At the DFT-r2SCAN level, an O atom (bonded to 1 In and 2 Zn; 2.80 Å from the defect) at interstitial H (charge -1; as H on metal; nearest metals Zn at 1.8 Å, Zn at 1.9 Å, In at 2.1 Å, Zn at 2.9 Å and Zn at 3.0 Å) in amorphous In-Zn oxide (In:Zn = 1:3) (remark: such values missed their lab check; a learned potential made the glass; usually not the lowest form at this charge) shows an oxygen-17 quadrupolar coupling C_Q of 4.06 MHz and a quadrupolar asymmetry of 0.67.

At the ωB97M(2)//PBE0-D3(BJ) level, the gas-phase reaction SnF4(py) → SnF4 + pyridine (py: pyridine) (remark: not checked against measurements) shows a BDE at 298 K of 125.1 kJ mol⁻¹.

At the r2SCAN+rVV10//rev-vdW-DF2 level, the (110) surface of TiSi (Pnma) (outer planes as cut: Si/Ti/Ti/Si at depths of 0.0/0.4/0.9/1.3 Å, axes: 6.5 × 3.6 × 5.0 Å) (remark: not checked against measurements) shows a surface energy per unit area of 2.17 J/m².

At the scalar-relativistic LDA level, a pair of neutral Cl and Mn atoms in vacuum (pair energy minus the sum of the isolated-atom energies, lowest state found) (remark: not checked against measurements) shows an energy relative to the separated atoms at R = 0.5 Å of 842.2 eV, an energy relative to the separated atoms at R = 0.6 Å of 490.8 eV, an energy relative to the separated atoms at R = 0.7 Å of 286.8 eV, an energy relative to the separated atoms at R = 0.8 Å of 163.2 eV, an energy relative to the separated atoms at R = 0.9 Å of 96.60 eV and an energy relative to the separated atoms at R = 1 Å of 60.95 eV.

At the rev-vdW-DF2 level, Al(C$_2$H$_5$)$_3$* → Al(C$_2$H$_5$)$_2$* + C$_2$H$_5$* on acac-precovered, Al-terminated θ-CuAl$_2$(001) (1.1 acac/nm²) (1.83 nm² cell, acac: acetylacetonate) (remark: this method missed its lab check on clean surfaces' barriers) shows a transition-state level on the energy profile, with the gas-phase reactant as zero of -1.15 eV.

At the B3LYP-D4/C-PCM with no outer waters level, the monoanion [GaF$_3$(OH)(H$_2$O)$_2$]⁻ in water solution (octahedral, S = 0) shows a distance from the most positive H to its bonded O atom of 0.971 angstrom, a zero point energy E$_{ZP}$ of 174.9 kJ mol⁻¹ and a CN_Ga of 6.

At the PBE0-D3(BJ)/SMD//B3LYP-D4 with no outer waters level, the aqueous conversion of [La(HO2)2(H2O)5]⁺ (distorted tricapped trigonal prismatic, singlet, ligand bound by 2 O and 2 OH, protonated at coordinated O ×2) to [La(HO2)2(H2O)4]⁺ (dodecahedral, singlet, ligand bound by 2 O and 2 OH, protonated at coordinated O ×2) (balanced by liquid water; ligand, in any protonation state: peroxide) (remark: not checked against measurements) shows a ΔG° at 25 °C of -8.4 kJ mol⁻¹.

According to transition-state theory on r2SCAN+rVV10, one triplet O2 molecule in porous methylated silica glass (SiCOH) containing two CH3 groups per three Si (modeled by Si$_{27}$C$_{18}$O$_{45}$H$_{54}$) (diffusion bottleneck in a single cell, its center 2.96 Å from the closest atom of the guest-free glass, closest contact d(O–H) = 2.92 Å) (remark: not checked against measurements; the glass is a bond-switching model; the search can miss sites where the gas takes an electron or reacts; may be far too high, as there is hardly a barrier; a lower path may be missing; the top is approximate, as no saddle converged; uncertain by an order of magnitude or more; a real film may be far more permeable) has a base-10 logarithm of the gas permeability of that cell in mol/(m·s·Pa) at 25 °C in the dilute limit of -11.6, a base-10 logarithm of the gas permeability of that cell in mol/(m·s·Pa) at 200 °C in the dilute limit of -12.1 and a base-10 logarithm of the gas permeability of that cell in mol/(m·s·Pa) at 400 °C in the dilute limit of -12.2.